AuSbTe2 in Cmmm, neutral Te-on-Sb antisite, 32-atom cell by AM05 -> near-Fermi-level density of states (DOS, window half-width ≈ 0.4 eV) 0.492 states/eV per atom
BaNiRuGe<sub>2</sub> in No. 119, neutral Ru antisite on the Ni site, cell size N<sub>atoms</sub> = 25 by AM05 -> near-Fermi-level density of states (DOS, window half-width ≈ 0.4 eV) 0.427 states/eV per atom